Computed values

crystal & space group & method & energy of mixing from ZrTa2MoSi2 and ZrTa2MoGe2 in the Fmm2 structure [meV/atom] \\
\hline
ZrTa2MoSiGe & C2, No. 5 & PET-OMAD-S (machine-learned potential) & 4.686 \\